Simulation summary

With HSE06, we obtain for Y3RhPd2In2Sn(010) surface (Amm2, no. 38) (film thickness 6.6 Å) a vacuum work function of 3.21 eV.